| Compound | System | Method | VBM depth below vacuum [eV] |
|---|---|---|---|
| huangite (CaAl₆(SO₄)₄(OH)₁₂) | (0001) slab, outermost layer O (out of 4 O), subsurface S, 3 O (out of 4 O) and 3 H, from the bulk band edges | r²SCAN+rVV10 | 9.13 |